Simulation summary

At the vdW-DF level, neutral Li at an interstitial site in NaIrS2 [P-3m1] (36 atoms per supercell, pure elements as reference) (remark: doubtful: it includes the strain energy of another functional's geometry) shows a ΔE_f of 0.98 eV.
According to DFT (PBEsol), a neutral Zr-site vacancy (site 1 of 2) in Zr3NbC4 [Cmmm] (32 atoms per supercell, pure elements as reference) has a ΔE_f of 7.98 eV.
According to PET-OMat-S (machine-learned potential), a neutral vanadium-on-Zn antisite in VZn2Ga [P4/mmm] (32 atoms per supercell, pure elements as reference) has a ΔE_f of 0.62 eV.
At the r2SCAN+D3(BJ) level, neutral Li at an interstitial site in Ca4Bi6O13 [Amm2] (46 atoms per supercell, pure elements as reference) (remark: doubtful) shows a ΔE_f of -0.41 eV.
At the DFT (PBEsol) level, a neutral Cu-on-S antisite (next to 2 Cu, 1 Ga and 1 Mn) in CuMnGaS3 [P1] (36 atoms per supercell, pure elements as reference) shows a ΔE_f of 3.57 eV.
According to DFT (r2SCAN), a neutral Co self-interstitial in CoPtF6 [P-31c] (48 atoms per supercell, pure elements as reference) (remark: doubtful) has a ΔE_f of 0.69 eV.
According to MACE-MPA-0 (machine-learned potential), a neutral Zr-on-Hf antisite (8-fold site) in Hf2TiZrO8 [I-4] (48-atom cell, from the pure elements) has a ΔE_f of 0.60 eV.
At the hybrid DFT (HSE06) level, a neutral Hf-site vacancy in ordered Hf0.5Zr0.5As0.5P0.5 [P-6m2] (32 atoms per supercell, pure elements as reference) (remark: doubtful: it includes the strain energy of another functional's geometry) shows a ΔE_f of 3.58 eV.
According to hybrid DFT (HSE06), a neutral La-site vacancy in LaRh2P2 [P4/nmm] (40 atoms per supercell, pure elements as reference) (remark: doubtful: it includes the strain energy of another functional's geometry) has a ΔE_f of 5.69 eV.
At the r2SCAN+rVV10+SOC level, a neutral Hf-site vacancy in HfZr4Ag [P4/mmm] (24 atoms per supercell, pure elements as reference) shows a ΔE_f of 2.47 eV.
According to MACE-MPA-0 (machine-learned potential), a neutral S vacancy in Ca4Sb2S [I-42d] (28-atom cell, from the pure elements) has a ΔE_f of 4.16 eV.
At the DFT (PBEsol) level, a neutral Te-on-Zn antisite in ordered Cd0.75Zn0.25Se0.5Te0.5 [Amm2] (32 atoms per supercell, pure elements as reference) shows a ΔE_f of 2.46 eV.
At the DFT (PBEsol) level, a neutral Cu-site vacancy (6-fold site) in Hf3Cu6Ga5 [C2/m] (28 atoms per supercell, pure elements as reference) shows a ΔE_f of 0.89 eV.
According to PET-MAD-S 1.6 (machine-learned potential), a neutral C-site vacancy (site 4 of 4) in Hf6VC7 [C2/m] (42 atoms per supercell, pure elements as reference) has a ΔE_f of 0.27 eV.
According to PET-OMat-S (machine-learned potential), a neutral C interstitial in Sc2ZrGa9 [P4/mmm] (48-atom cell, from the pure elements) has a ΔE_f of 1.92 eV.
At the N12 level, a neutral Ni self-interstitial in Sr2Pt4NiGa3 [P-4m2] (30 atoms per supercell, pure elements as reference) (remark: doubtful: it includes the strain energy of another functional's geometry) shows a ΔE_f of 1.12 eV.